Compound  Symmetry  Theory  Volume per atom [Å³/atom]
Al2As4CdGe  I-42m, no. 121  r²SCAN+rVV10  23.7
AlRe3  Fm-3m, no. 225  DFT-r2SCAN  14.4